Au2N4TeSe [P1] by r2SCAN+rVV10 (remark: doubtful: it includes the strain energy of another functional's geometry) → energy of mixing from AuN2Te and AuN2Se in the P-1 structure 1.141 meV/atom